r2SCAN+U gives FeIrNiO6 (P-31c, no. 163) an average Bader volume of Ni of 8.8 Å³, an average Bader volume of Fe of 7.2 Å³, an average Bader volume of Ir of 10.2 Å³ and an average Bader volume of O of 11.2 Å³.
r²SCAN predicts that Remeika phase Ir4Nd3Sn13 (Pm-3n, no. 223) has an electron occupation of the 5p subshell per tin atom of 2.5 and a mean energy of the filled tin 5p states measured from the Fermi level of -3.38 eV.
r2SCAN+rVV10 gives BaMg2Se3 (Immm, no. 71) a stiffness matrix element C44 of 35.1 GPa, a stiffness matrix element C55 of 19.4 GPa and a stiffness matrix element C66 of 28.7 GPa.
r²SCAN predicts that O6PdTeZn (P-31c, no. 163) has a density of states effective mass for electrons of 4.4 m₀, a 300 K effective density of conduction-band states NC of 2.3e+20 cm⁻³, an energy separation to the next conduction band of 0.15 eV, a mh* of 3.4 m₀, a m*_DOS,h of 12 m₀ and a 300 K effective density of valence-band states NV of 1e+21 cm⁻³.
r²SCAN gives Co5V (Cmmm, no. 65) a wavelength at the reflectance minimum of 550 nm and a reflectivity at the dip of 59 %.
r²SCAN predicts that As4Cu3La2Ni (P-4m2, no. 115) has an unscreened Drude plasma frequency ħω_p of 4.23 eV, a minimum unscreened plasma energy over polarizations of 2.14 eV, a lowest plasmon frequency of 15.48 eV, a solar absorptance at zero transmittance of 46 %, a daylight transmittance of a 10 nm film of 25 % and a spectral width of the hyperbolic regime of 0.00 eV.
r2SCAN+U shifted to the HSE06 gap predicts that Fe2O7Zn3 (Cmc21, no. 36) has a refractive index n along [100] at λ = 589 nm of 3.91, a refractive index for 589 nm light polarised parallel to the b-axis of 3.51 and an index of refraction for c-polarized light (589 nm) of 4.22.
r²SCAN predicts that AlCa6Mg3 (P21/m, no. 11) has a stiffness matrix element C44 of 13.4 GPa, a stiffness matrix element C55 of 7.6 GPa, a stiffness matrix element C66 of 14.8 GPa, a stiffness matrix element C15 of -4.9 GPa, a stiffness matrix element C25 of 4.3 GPa and a stiffness matrix element C35 of 6.5 GPa.
r²SCAN gives Zr2FeGe (P21/m) (remark: metallic, and in good metals electrons carry most of the heat) a B/G of 2.25, a speed of sound (longitudinal) of 5.33 km s⁻¹, a transverse elastic wave velocity vt of 2.81 km s⁻¹, an average sound speed v_avg of 3.15 km s⁻¹, a Debye temperature θD of 356 K and a minimal lattice thermal conductivity (k_min) of 0.88 W m-1 K-1.
r²SCAN predicts that Mg2Pd4SnY (R-3m, no. 166) has a DOS(EF) of 0.27 per eV per atom.
r²SCAN gives C2Ge2Ta3Ti (P3m1, no. 156) a formation energy of -0.62 eV/atom.
r2SCAN+rVV10 gives the 119Sn Mössbauer spectrum of Sn2Te5 (C2/m) a Sn isomer shift δ (vs. CaSnO3 or SnO2) of 3.03 mm/s, a Sn Mössbauer ΔEQ of 1.18 mm/s, a Vzz at the Sn nucleus of -14.3 ×10²¹ V/m² and a tin electric field gradient (EFG) asymmetry parameter of 0.11.